## Ag1 Mg1 Rb1 Te2 (space group I-4m2, #119)
mBEEF results
volume per atom: 32.7 Å^3/atom

## Ge1 Mo1 O2 (space group C2/m, #12), (010)-plane biaxial strain: -1%
DFT (r2SCAN) results
volume per atom: 11.6 Å^3/atom

## Ag2ZnGeS4 (space group I-42m)
hybrid DFT (HSE06) results
volume per atom: 21.8 Å^3/atom

## Cd1 Pb1 S2 (space group P4/mmm, #123)
DFT (PBEsol) results
volume per atom: 22.6 Å^3/atom